Simulation summary

formula  system  theory  remark  stable charge across the gap of 4H-SiC [e]
P substituting for the Si atom at a dangling-bond site (three O back bonds) near the interface between SiO$_{2}$ and the polar faces of 4H-SiC  4.6 Å into the amorphous SiO2 from interface 1, the Si face, (0001), of 4H-SiC against SiO2  TASK  one site in one model; shallow levels aren't counted  0.00